First-principles data

Crystal, Space group, Theory, Remark, Formation energy from the elements [eV per atom]
Ti2Mo2Ru, I4/mmm, HSE06, -, -0.51
GeN3Cl, P21/m, WC, doubtful: it includes the strain energy of another functional's geometry, 0.13
Ga2IClBr4, P1, r2SCAN+rVV10, doubtful: it includes the strain energy of another functional's geometry, -1.06
MgLa2FeO6, R-3, r²SCAN, doubtful, -2.95
ZnSbTe, Pmn21, PET-OMat-S (machine-learned potential), -, -0.02
LaPt5Al2, I4/mmm, r²SCAN, -, -1.05
Be3ZnS3Se, R3m, r2SCAN+SOC, doubtful: it includes the strain energy of another functional's geometry, -1.05
W2SSe3, P-1, r²SCAN, doubtful: it includes the strain energy of another functional's geometry, -0.59
Ti6Ga2C, P-62m, r²SCAN, -, -0.52
AlB2PAs2, Imm2, PBEsol, -, -0.13
ScRhPtPd, Pmmm, mBEEF, -, -0.90
HfZrAs2S2, Imm2, r2SCAN+SOC, doubtful: it includes the strain energy of another functional's geometry, -1.40
KCaClBr2, Cmcm, TM, -, -2.25
WGeSi, Fdd2, HSE06, -, 0.03
CuPt7Ge2, Cm, SevenNet-0 (machine-learned potential), -, -0.23
Cu2CoSiS4, I-42m, SevenNet-l3i5 (machine-learned potential), not the ground state, -0.41